Task: estimate the DFT-LDA result for Mo₃VS₈ (space group P-6m2, hexagonal) (at 4.5 gigapascals).
Answer: net magnetic moment μ 0.00 μB/atom